Calculated properties

Sc4N3S (P6_3/mmc) | r2SCAN | formation energy -2.15 eV/atom
Sr2Mg11Cd6 (R-3m) | r2SCAN | formation energy -0.15 eV/atom
KInMo2O8 (P-3m1), no spin | r2SCAN | formation energy -2.13 eV/atom
MoReBC (P3m1) | r2SCAN | formation energy -0.15 eV/atom
BaTa2O3(AsO4)2 (R-3m) | r2SCAN | formation energy -2.44 eV/atom
LiBiOF2 (P4/nmm) | r2SCAN | formation energy -2.40 eV/atom
In3Pb (Pm-3m) | r2SCAN+rVV10 | formation energy 0.02 eV/atom
GaPO4 (Pnma) | r2SCAN | formation energy -2.27 eV/atom; vs measured: GaPO4 (trigonal, P3121): formation enthalpy -1413 kJ/mol